Calculated properties

Q: What does scalar-relativistic LDA give for a pair of neutral Ba atoms in vacuum (lowest electronic state found, head-on collision, by centre-of-mass energy) (remark: not checked against measurements)?
A: The minimum internuclear distance at a collision energy of 1 eV is 2.604 Å, the minimum internuclear distance at a collision energy of 3 eV is 2.356 Å, the minimum internuclear distance at a collision energy of 10 eV is 2.045 Å, the minimum internuclear distance at a collision energy of 30 eV is 1.730 Å, the minimum internuclear distance at a collision energy of 100 eV is 1.368 Å and the minimum internuclear distance at a collision energy of 300 eV is 1.037 Å.

Q: What does scalar-relativistic ωB97M-V give for a neutral Y atom interacting with a neutral Os atom in vacuum (lowest electronic state found, head-on collision, by centre-of-mass energy) (remark: not checked against measurements)?
A: The minimum internuclear distance at a collision energy of 300 eV is 0.942 Å, the minimum internuclear distance at a collision energy of 1000 eV is 0.707 Å and the minimum internuclear distance at a collision energy of 3000 eV is 0.519 Å.

Q: What does scalar-relativistic CCSD(T) give for a neutral Ir atom interacting with a neutral Pt atom in vacuum (lowest electronic state found, head-on collision, by centre-of-mass energy) (remark: not checked against measurements; lacks spin-orbit coupling, which matters here; less sure, as one determinant describes the pair poorly)?
A: The minimum internuclear distance at a collision energy of 1 eV is 1.860 Å.

Q: What does scalar-relativistic ωB97M-V give for an isolated pair of neutral O and Cu atoms (lowest electronic state found, head-on collision, by centre-of-mass energy) (remark: not checked against measurements)?
A: The minimum internuclear distance at a collision energy of 1 eV is 1.320 Å, the minimum internuclear distance at a collision energy of 3 eV is 1.262 Å, the minimum internuclear distance at a collision energy of 10 eV is 1.140 Å, the minimum internuclear distance at a collision energy of 30 eV is 0.973 Å, the minimum internuclear distance at a collision energy of 100 eV is 0.751 Å and the minimum internuclear distance at a collision energy of 300 eV is 0.559 Å.

Q: What does scalar-relativistic ωB97M-V give for a neutral K atom interacting with a neutral I atom in vacuum (lowest electronic state found, head-on collision, by centre-of-mass energy) (remark: not checked against measurements)?
A: The minimum internuclear distance at a collision energy of 1 eV is 2.155 Å, the minimum internuclear distance at a collision energy of 3 eV is 2.051 Å, the minimum internuclear distance at a collision energy of 10 eV is 1.823 Å, the minimum internuclear distance at a collision energy of 30 eV is 1.513 Å, the minimum internuclear distance at a collision energy of 100 eV is 1.173 Å and the minimum internuclear distance at a collision energy of 300 eV is 0.870 Å.

Task: estimate the scalar-relativistic ωB97M-V result for an isolated pair of neutral Hf and Au atoms (lowest electronic state found, head-on collision, by centre-of-mass energy) (remark: not checked against measurements; lacks spin-orbit coupling, which matters here).
Answer: minimum internuclear distance at a collision energy of 1 eV 1.979 Å, minimum internuclear distance at a collision energy of 3 eV 1.890 Å, minimum internuclear distance at a collision energy of 10 eV 1.713 Å, minimum internuclear distance at a collision energy of 30 eV 1.495 Å and minimum internuclear distance at a collision energy of 100 eV 1.232 Å

Q: What does scalar-relativistic MP2 give for a neutral C atom interacting with a neutral Bi atom in vacuum (lowest electronic state found, head-on collision, by centre-of-mass energy) (remark: not checked against measurements)?
A: The minimum internuclear distance at a collision energy of 300 eV is 0.685 Å, the minimum internuclear distance at a collision energy of 1000 eV is 0.469 Å and the minimum internuclear distance at a collision energy of 3000 eV is 0.3094 Å.

Task: estimate the scalar-relativistic CCSD(T) result for an isolated pair of neutral Cr and Tc atoms (lowest electronic state found, head-on collision, by centre-of-mass energy) (remark: not checked against measurements; less sure, as one determinant describes the pair poorly).
Answer: minimum internuclear distance at a collision energy of 1 eV 1.558 Å, minimum internuclear distance at a collision energy of 3 eV 1.485 Å and minimum internuclear distance at a collision energy of 10 eV 1.362 Å

Q: What does scalar-relativistic Hartree-Fock give for a neutral Mg atom interacting with a neutral Cs atom in vacuum (lowest electronic state found, head-on collision, by centre-of-mass energy) (remark: not checked against measurements)?
A: The minimum internuclear distance at a collision energy of 1 eV is 3.088 Å, the minimum internuclear distance at a collision energy of 3 eV is 2.448 Å, the minimum internuclear distance at a collision energy of 10 eV is 1.869 Å, the minimum internuclear distance at a collision energy of 30 eV is 1.472 Å, the minimum internuclear distance at a collision energy of 100 eV is 1.072 Å and the minimum internuclear distance at a collision energy of 300 eV is 0.794 Å.

Task: estimate the scalar-relativistic MP2 result for an isolated pair of neutral Sr and Nb atoms (lowest electronic state found, head-on collision, by centre-of-mass energy) (remark: not checked against measurements).
Answer: minimum internuclear distance at a collision energy of 3000 eV 0.4641 Å

Task: estimate the scalar-relativistic CCSD(T) result for a neutral Kr atom interacting with a neutral Os atom in vacuum (lowest electronic state found, head-on collision, by centre-of-mass energy) (remark: not checked against measurements).
Answer: minimum internuclear distance at a collision energy of 300 eV 0.939 Å, minimum internuclear distance at a collision energy of 1000 eV 0.692 Å and minimum internuclear distance at a collision energy of 3000 eV 0.510 Å

Q: What does scalar-relativistic PBE0 give for an isolated pair of neutral H and Bi atoms (lowest electronic state found, head-on collision, by centre-of-mass energy) (remark: not checked against measurements)?
A: The minimum internuclear distance at a collision energy of 300 eV is 0.3904 Å, the minimum internuclear distance at a collision energy of 1000 eV is 0.2321 Å and the minimum internuclear distance at a collision energy of 3000 eV is 0.1349 Å.